Calculated properties

Task: estimate the DFT (LDA) result for wurtzite-structure AlN containing 8.33 at.% magnesium and 8.33 at.% zirconium relative to total cations (biaxially strained (+2%) (0001) film, single Al40Mg4Zr4N48 SQS, coherent polarization reversal through the layered hexagonal phase) (remark: not checked against measurements).
Answer: polarization reversal barrier 161.2 meV per formula unit, energy of the polarization-reversed state with respect to the starting state, for a fixed dopant arrangement 0.4 meV per formula unit and spontaneous polarization Ps (half the switched charge along c) 111.9 μC/cm²

Q: What does B2GP-PLYP-D3(BJ)//ωB97X-D3(BJ) give for gaseous Mo(PH3) (name: (phosphine)molybdenum) (remark: not checked against measurements)?
A: The vertical detachment energy of the anion (weakly bound fragments) is 0.63 eV.

Q: What does DFT-r2SCAN give for interstitial boron in cubic ZrN (space group Fm-3m, No. 225) (B_N plus the kicked-out N atom, p_B2H6 = p_H2 = 1 bar, competing compounds not considered) (remark: not checked against measurements)?
A: The log₁₀ solubility of B (B/host atomic ratio) at 100 °C is -41.1, the log₁₀ solubility of B (B/host atomic ratio) at 400 °C is -20.3 and the log₁₀ solubility of B (B/host atomic ratio) at 800 °C is -10.5.

Q: What does DFT-HSE06 give for a germanium-for-silicon substitution complexed with a magnesium-for-silicon substitution in quartz (SiO2) (space group P3221, No. 154) (charge -1, spin 1/2, about C1 symmetry, nucleus: O with 2 Si at 1.61 to 1.63 Å, 5.01 Å from the atom with the most spin) (remark: HSE06, which gave the structure, may spread the hole too far)?
A: The ¹⁷O isotropic hyperfine coupling constant is -0.67 MHz, the ¹⁷O dipolar hyperfine coupling T (A∥ = a_iso + 2T) is -4.95 MHz, the ¹⁷O quadrupolar coupling constant CQ is -5.35 MHz, the EFG asymmetry (Vxx − Vyy)/Vzz is 0.32, the spin density integrated over the atom's Voronoi cell is 0.026 electrons and the p-orbital spin population in the atom's PAW sphere is 0.024 electrons.

Q: What does ωB97M-V/SMD//B3LYP-D4 with 12 explicit outer waters and a learned potential's vibrations give for the aqueous conversion of [Ce(C3H2O4)(OH)(H2O)4]⁺ (pentagonal bipyramidal, singlet, ligand bound by 2 carboxyl O) to [Ce(C3H3O4)(OH)2(H2O)5]⁺ (square antiprismatic, singlet, ligand bound by 1 carboxyl O, protonated at carboxyl O) (balanced by liquid water; ligand, in any protonation state: malonate) (remark: not checked against measurements; unsure by about 10 kJ/mol)?
A: The standard Gibbs energy change (ΔG°, 25 °C) is 15.0 kJ/mol.

Task: estimate the optB86b-vdW result for a bilayer of MoSSe (S-Mo-Se from the bottom) on MoSSe (Se-Mo-S from the bottom) in AbA BcB stacking (at +2% biaxial strain, sites lettered from the bottom, anions in capitals) (remark: not checked against measurements).
Answer: out-of-plane potential difference (top minus bottom, in vacuum) -76.7 mV, interlayer shear mode of rigid layers 20.2 cm-1, layer-breathing mode (LBM) frequency for rigid layers 33.6 cm-1, splitting between the two highest valence bands at K 80 meV and ΔV (electrostatic potential averaged over atomic sites, top layer − bottom layer) -75.4 mV

Task: estimate the DFT-HSE06 result for oxygen vacancy with 2 incorporated fluorine atoms near the interface of amorphous HfO2 on amorphous InGa3Zn2O8 (in the amorphous InGa3Zn2O8, 0.7 Å away from interface 1) (remark: one site in one model; a nearby site is lower; a lower state of another sort isn't counted; a lower structure may be missing; not checked against measurements).
Answer: binding energy, positive = bound, referenced to 2 separate F interstitial atoms 5.4 Å into the amorphous InGa3Zn2O8, at EF = EV(a-InGa3Zn2O8) 1.96 eV and binding energy relative to 2 separated F interstitials 5.4 Å deep in amorphous InGa3Zn2O8 (positive for binding), with the Fermi level at the a-InGa3Zn2O8 midgap 1.96 eV

Task: estimate the rev-vdW-DF2//r2SCAN+rVV10 result for the reaction C2H5* + H* → C2H6(g) (recombinative desorption) at two bonded surface atoms (In-C2H5 and As-H) on otherwise clean InAs(110) surface (1.57 nm² surface cell) (remark: r2SCAN+rVV10 missed its lab check on barriers).
Answer: barrier height 1.35 eV and activation energy of the reverse reaction starting from the adsorbed products 2.12 eV